Computed values

| compound | symmetry | functional | reflectance (450 nm) [%] | reflectance (550 nm) [%] | reflectance (633 nm) [%] | reflectance (650 nm) [%] |
|---|---|---|---|---|---|---|
| Cu4ZnGe | Cmcm | r2SCAN meta-GGA | 65 | 73 | 75 | 76 |